Ba2SrTi3O9 in P-3m1, ε = -3% along [11-20], all other strain components zero by DFT-PBE → electron band mass 0.57 mₑ
Pb2ZrHfO6 in R3m, +1.6% axial strain in the [0001] direction by DFT (LDA) → electron band mass 0.33 mₑ
La4Y2O9 in R3, +1% biaxial strain in the (0001) plane by DFT (r2SCAN) → electron band mass 1.10 mₑ
InAuS3 in Cc, (001) biaxial strain, ε = -1.5% by AM05 → electron band mass 0.69 mₑ